Calculated properties

crystal	space group	theory	ab-plane effective electron mass [m₀]	m$_e$* along c [m₀]
Rb$_5$Fe$_3$O$_6$	I-42d	r2SCAN+U	0.66	1.5